1. tetragonal indium thorium telluride (InThTe) (space group P4/nmm): r2SCAN+rVV10 mass density 8.94 g/cc, formation energy with respect to competing phases 27 meV/atom, cohesive energy 4.80 eV/atom, DOS at the Fermi level 0.49 per eV per atom
2. monoclinic silver cyanate (space group P2_1/m): rev-vdW-DF2 mass density 4.07 g/cc, formation energy with respect to competing phases 258 meV/atom; vs experimental value: density 4.09 g/cm³ (cyanate)
3. Li19Nb3Ru2Te6 (space group P4mm): PBEsol mass density 3.77 g/cc, DOS at the Fermi level 0.32 per eV per atom
4. orthorhombic La2NBr2Cl (space group Ibam): r2SCAN mass density 5.15 g/cc, formation energy with respect to competing phases -11 meV/atom, cohesive energy 5.12 eV/atom
5. orthorhombic intermetallic NaLiPt2 (space group Imm2): r2SCAN mass density 11.51 g/cc, formation energy with respect to competing phases 80 meV/atom, DOS at the Fermi level 0.33 per eV per atom
6. rhombohedral Pb6Sn(CO3)7 (space group R3): r2SCAN mass density 6.42 g/cc, formation energy with respect to competing phases 42 meV/atom, cohesive energy 5.26 eV/atom
7. LuAuO2 (space group R-3m): r2SCAN mass density 10.74 g/cc, formation energy with respect to competing phases 58 meV/atom, cohesive energy 5.78 eV/atom
8. LaSn2Bi (space group P4/mmm): r2SCAN mass density 8.36 g/cc, formation energy with respect to competing phases 108 meV/atom, cohesive energy 3.73 eV/atom, DOS at the Fermi level 0.58 per eV per atom
9. tetragonal thallium platinum titanium sulfide (Tl2PtTiS4) (space group I4/mcm): PBE mass density 6.53 g/cc, formation energy with respect to competing phases 44 meV/atom, cohesive energy 4.11 eV/atom
10. orthorhombic xenon dichloride (space group Ibam): r2SCAN+D3 mass density 2.81 g/cc, formation energy with respect to competing phases 19 meV/atom
11. monoclinic Hg2I3Br (space group Cm): r2SCAN+rVV10 mass density 6.38 g/cc, formation energy with respect to competing phases 5 meV/atom, cohesive energy 1.60 eV/atom
12. SrRe2O8 (space group P4/nnc): r2SCAN mass density 4.43 g/cc, formation energy with respect to competing phases -199 meV/atom, cohesive energy 5.80 eV/atom; vs experimental value: SrRe2O8 (phase not stated): density 4.95 g/cm³
13. rhombohedral RbZn4SbP2 (space group R-3m): r2SCAN mass density 4.84 g/cc, formation energy with respect to competing phases 45 meV/atom, cohesive energy 2.31 eV/atom, DOS at the Fermi level 0.08 per eV per atom
14. tetragonal holmium cadmium antimonide (Ho2CdSb4) (space group P-4m2): r2SCAN+rVV10 mass density 8.05 g/cc, formation energy with respect to competing phases 61 meV/atom, DOS at the Fermi level 0.33 per eV per atom
15. tetragonal intermetallic LiTlIn (space group P4mm): r2SCAN mass density 7.89 g/cc, formation energy with respect to competing phases 62 meV/atom, cohesive energy 2.21 eV/atom, DOS at the Fermi level 0.35 per eV per atom
16. D023 MgAg3 (space group I4/mmm): r2SCAN mass density 8.29 g/cc, formation energy with respect to competing phases -11 meV/atom, cohesive energy 2.71 eV/atom, DOS at the Fermi level 0.24 per eV per atom
17. monoclinic TaSbO4 (space group C2/c): r2SCAN+rVV10 mass density 7.84 g/cc, cohesive energy 6.10 eV/atom; vs experimental value: TaSbO4 (stibiotantalite, Pna21): density 7.53 g/cm³ (calculated from X-ray cell)
18. Li3Sc(BO3)2 (space group P-3): r2SCAN mass density 2.68 g/cc, formation energy with respect to competing phases 23 meV/atom, cohesive energy 5.95 eV/atom
19. orthorhombic lithium magnesium silver silicide (Li2Mg4Ag2Si3) (space group Immm): r2SCAN mass density 3.53 g/cc, formation energy with respect to competing phases 80 meV/atom, cohesive energy 2.84 eV/atom, DOS at the Fermi level 0.11 per eV per atom
20. Al2TeSe4 (space group I4/m): r2SCAN+rVV10 mass density 4.56 g/cc, formation energy with respect to competing phases -5 meV/atom, cohesive energy 3.69 eV/atom
21. tetragonal intermetallic Li2BaBi2 (space group I4/mmm): PBE mass density 6.60 g/cc, formation energy with respect to competing phases -27 meV/atom, cohesive energy 2.74 eV/atom, DOS at the Fermi level 0.38 per eV per atom
22. CaAgCd (space group Pnma): PBEsol mass density 6.17 g/cc, DOS at the Fermi level 0.47 per eV per atom
23. monoclinic CdZnGe2O6 (space group P2_1/c): r2SCAN mass density 5.75 g/cc, formation energy with respect to competing phases 17 meV/atom, cohesive energy 4.43 eV/atom
24. orthorhombic yttrium scandium germanide (YScGe2) (space group Amm2): r2SCAN mass density 5.52 g/cc, formation energy with respect to competing phases 32 meV/atom, cohesive energy 4.88 eV/atom, DOS at the Fermi level 0.47 per eV per atom